Computed values

Crystal & Symmetry & Case & Theory & Remark & Result \\
\hline
ZnN6 & C2, no. 5 & - & DD-r²SCANH & - & calculated minimum vertical band gap 6.906 eV \\
Fe2PtNi3 & R-3m, no. 166 & - & EAM (force field) & - & Voigt–Reuss–Hill shear modulus 54.00 GPa; E_VRH 147.2 GPa; single-crystal elastic constant C11 271.8 GPa; single-crystal elastic constant C12 165.9 GPa; single-crystal elastic constant C13 105.6 GPa; single-crystal elastic constant C33 310.5 GPa \\
PtPd2Au & P4/mmm, no. 123 & (001) in-plane biaxial strain of +1% & PBEsol & - & volume per atom 15.3 Å³/atom \\
MnVSe3 & P21/m, no. 11 & (001) in-plane biaxial strain of +0.75% & rVV10 & - & net magnetization 0.00 μB per atom \\
Ag2Co3 & I4/mmm, no. 139 & - & PET-OMat-S (machine-learned potential) & - & formation enthalpy 0.22 eV per atom \\
Sr2Pt3AuSn4 & P-4m2 & - & SOGGA & doubtful & density of states within about 0.2 eV of the Fermi energy 0.398 states/eV per atom \\
HfMn3Zn8 & P3m1 & - & SCAN+rVV10 & - & calculated band gap 0.00 eV \\
Sr2FeZnO6 & Fm-3m & at 6 GPa & MACE-MPA-0 (machine-learned potential) & - & volume per atom 11.5 Å³/atom \\
KUF6 & R-3, no. 148 & - & SevenNet-0 (machine-learned potential) & without LO-TO splitting & ω_max(Γ) 559 cm^-1 \\
TaWIr3Co3 & Amm2, no. 38 & - & PET-OMat-S (machine-learned potential) & - & formation enthalpy -0.34 eV per atom \\
MgCd5ZnTe7 & R3m, no. 160 & uniaxially strained by +2% along [11-20] & HSE06 & - & calculated band gap 1.58 eV \\
DyCuPb & P42/mmc, no. 131 & - & PBEsol & - & density ρ 9.746 g cm⁻³; mean distance to the closest neighbouring atom 2.889 Å \\
Co4PdCu & P-6, no. 174 & - & PET-OMat-S (machine-learned potential) & without LO-TO splitting & ω_max(Γ) 259 cm^-1 \\
NbAu2 & P6/mmm, no. 191 & (0001) in-plane biaxial strain of +3% & rMS-RPBEl & doubtful & density of states within about 0.2 eV of the Fermi energy 0.312 states/eV per atom; average vF 5.571 10⁵ m/s \\
Cd2Zn4S5Te & P3, no. 143 & lattice fixed to that of Mg2Zn4S5Te & GLLB-SC & - & calculated band gap 3.00 eV \\
YZrNO2 & I212121, no. 24 & at a pressure of 8 GPa & r2SCAN & - & volume per atom 12.8 Å³/atom \\
VRe8 & I4/mmm, no. 139 & - & r²SCAN+SOC & - & volume per atom 14.6 Å³/atom \\
Nb2V3Mo & R-3m, no. 166 & lattice fixed to that of Nb2Cr3Mo & HSE06 & - & calculated band gap 0.00 eV \\
CaMg3Ti4N8 & P1 & - & PBEsol & - & formation enthalpy -1.41 eV per atom \\
AgCuIn2 & P-6m2, no. 187 & - & r2SCAN & - & density of states within about 0.2 eV of the Fermi energy 0.314 states/eV per atom \\
Na2In2S3Te & C2, no. 5 & - & AM05 & - & volume per atom 29.4 Å³/atom \\
In3S4 & Cmmm, no. 65 & uniaxially strained by -2% along [010] & r2SCAN & - & density of states within about 0.2 eV of the Fermi energy 0.134 states/eV per atom; axial stress under uniaxial loading (tensile positive) -2.218 GPa \\
CrMn3 & Pm-3m, no. 221 & - & r2SCAN & - & density of states within about 0.2 eV of the Fermi energy 1.177 states/eV per atom; average vF 4.106 10⁵ m/s; Voigt–Reuss–Hill shear modulus 101.0 GPa; E_VRH 272.1 GPa; single-crystal elastic constant C11 363.1 GPa; single-crystal elastic constant C12 265.2 GPa \\
HgMn3Se3Te & P3m1, no. 156 & opposite spins on successive (11-20) layers & r²SCAN+rVV10 & - & largest local spin magnetic moment μ_spin 4.408 μB; ΔE vs. FM start -94.62 meV per Mn atom \\
YNbIr2Sb2 & Pmn21, no. 31 & - & mBEEF & doubtful: it includes the strain energy of another functional's geometry & formation enthalpy -0.91 eV per atom \\
Ru2Rh3Ag3 & Pmm2, no. 25 & - & r2SCAN & - & calculated band gap 0.00 eV \\
CuGaSi2O6 & R3, no. 146 & +2% biaxial strain in (0001), no Poisson relaxation & r2SCAN & - & calculated minimum vertical band gap 0.632 eV \\
Co3Pt4Cu5 & P3m1, no. 156 & - & SevenNet-0 (machine-learned potential) & - & lowest optical phonon frequency at Γ (imaginary shown as negative) 12.33 cm^-1 \\
Te7O6F30 & R-3, no. 148 & - & HSE06 & - & calculated minimum vertical band gap 4.777 eV \\
CaNiO3 & Pm-3m, no. 221 & - & HSE06 & - & calculated band gap 0.00 eV \\
Pt4CoNi & P4/nmm, no. 129 & - & r2SCAN & - & density of states within about 0.4 eV of the Fermi energy 0.850 states/eV per atom; spin polarization P close to the Fermi level -47.62 %; largest local spin magnetic moment μ_spin 2.192 μB \\
Ta2Ga3 & P-1, no. 2 & - & r2SCAN & - & density of states within about 0.2 eV of the Fermi energy 0.379 states/eV per atom \\